[r2SCAN molecular dynamics] As2GaIn, lattice Ga atom given an initial recoil energy, CuAu-ordered zinc blende structure, bonded to 4 As, 144-atom cell at 0 K, kicked along [-0.41 -1 -0.02], 41° from pointing at a bonded neighbour, on a line that passes 1.3 Å from the As atom 4.7 Å ahead (remark: not checked against measurements; the atoms were still rearranging at a trajectory's end): threshold displacement energy (for any lasting damage) = 23.7 eV, threshold displacement energy (for a Frenkel pair, not necessarily of the struck atom) = 23.7 eV
[r2SCAN molecular dynamics] BN (F-43m), recoiling B atom, bonded to 4 N, 184-atom cell at 0 K, kicked about 3° off [-1-1-1], 68° from pointing at a bonded neighbour, on a line that passes 0.2 Å from the N atom 4.7 Å ahead (remark: not checked against measurements): threshold displacement energy (for any lasting damage) = 59.0 eV, threshold displacement energy (for a Frenkel pair, not necessarily of the struck atom) = 59.0 eV
[r2SCAN molecular dynamics] InGaZnO4 (IGZO), lattice O atom given an initial recoil energy, layered, Ga/Zn-ordered structure, axes b < a < c, bonded to 1 Ga and 3 In, 182-atom cell at 0 K, kicked along [-0.05 1 0.05], 39° from pointing at a bonded neighbour, on a line that passes 0.5 Å from the O atom 3.3 Å ahead (remark: this method missed its lab check in oxides; may be off, as a trajectory didn't conserve energy well; may depend on the k-points and the cell's size): threshold displacement energy (for any lasting damage) = 15.0 eV, threshold displacement energy (for a Frenkel pair, not necessarily of the struck atom) = 15.0 eV
[r2SCAN molecular dynamics] AlF3 (aluminum fluoride), lattice Al atom given an initial recoil energy, α-AlF3 structure, bonded to 6 F, 176-atom cell at 0 K, kicked along [-0.28 1 -0.72 -0.28], 24° from pointing at a bonded neighbour, on a line that passes 0.8 Å from the F atom 1.6 Å ahead (remark: not checked against measurements; a lower window of damage may have been missed): threshold displacement energy (for any lasting damage) = 70.8 eV, threshold displacement energy (for a Frenkel pair, not necessarily of the struck atom) = 70.8 eV